DFT results

At the r2SCAN+D3(BJ) level, ZnIn2HfO6 (zinc indium hafnium oxide) (R3, #146) shows an E_form of -2.34 eV/atom.